First-principles data

WTe2 on MoTeS | r2SCAN+rVV10 with HSE06 band edges (remark: unreliable, as it has next to no gap; this method failed a lab check: barrier for holes) | valence band offset (MoTeS relative to WTe2): -1.356 eV
P-421m BaS3(001) on Fm-3m KBr(100) | r2SCAN+rVV10 | separation work: 0.19 J/m² | d_min (film–substrate): 3.28 Å | potential step due to the interface dipole: 0.15 eV
chalcopyrite ZnSnSb2(100)/cubic CdTe(100) junction, lattice match 2 | r2SCAN+rVV10 with HSE06 band edges (remark: not checked against measurements) | valence band offset (ZnSnSb2 relative to CdTe): 1.01 eV | conduction band offset (ZnSnSb2 relative to CdTe): 0.08 eV
B in Au at 500 K | r2SCAN meta-GGA | free energy of grain boundary segregation: -0.182 eV | GB segregation energy at the energetically preferred site: -0.482 eV | lattice volume expansion per solute atom: 11.519 Å3
trigonal CaMg2As2(0001) contacted by cubic CoSi2(111) | r2SCAN+rVV10 with HSE06 band edges (remark: this method failed a lab check: a barrier's change between two metals on one substrate) | n-type Schottky barrier height: 0.54 eV | p-type Schottky barrier height: 1.30 eV
AlP/In0.0625Al0.8125Ga0.125P heterojunction, strained to AlP (001) | HSE06 with spin–orbit coupling | conduction band offset (In0.0625Al0.8125Ga0.125P relative to AlP): 0.096 eV | valence band offset (AlP relative to In0.0625Al0.8125Ga0.125P): -0.136 eV | theoretical band gap of AlP: 2.250 eV | theoretical band gap of In0.0625Al0.8125Ga0.125P: 2.210 eV
Tm/InAlAs2(110) stack | r2SCAN meta-GGA | areal energy density of the interface: -2.91 J/m²
orthorhombic RuAs2(101)/tetragonal BaO2(001) junction | r2SCAN+rVV10 with HSE06 band edges | valence band offset (RuAs2 relative to BaO2): 1.75 eV | conduction band offset (RuAs2 relative to BaO2): -1.10 eV
F-43m CdTe(110) on F-43m SiGe(110) | r2SCAN+rVV10 | separation work: 1.03 J/m² | d_min (film–substrate): 2.49 Å | potential step due to the interface dipole: -0.63 eV
In0.0625Al0.0625Ga0.875P/GaP heterojunction, strained to GaP (001) | HSE06 with spin–orbit coupling | conduction band offset (GaP relative to In0.0625Al0.0625Ga0.875P): 0.048 eV | valence band offset (In0.0625Al0.0625Ga0.875P relative to GaP): 0.003 eV | theoretical band gap of In0.0625Al0.0625Ga0.875P: 2.167 eV | theoretical band gap of GaP: 2.218 eV
ZnTe/Hg0.6875Cd0.3125S0.6875Te0.3125 on ZnTe(001) | HSE06 with spin–orbit coupling | conduction band offset (Hg0.6875Cd0.3125S0.6875Te0.3125 relative to ZnTe): -1.868 eV | valence band offset (ZnTe relative to Hg0.6875Cd0.3125S0.6875Te0.3125): 0.255 eV | theoretical band gap of ZnTe: 1.989 eV | theoretical band gap of Hg0.6875Cd0.3125S0.6875Te0.3125: 0.376 eV
rock-salt NdSb(100)/tetragonal TmOI(001) junction | r2SCAN+rVV10 (remark: this method failed a lab check: work of separation) | separation work: 0.26 J/m²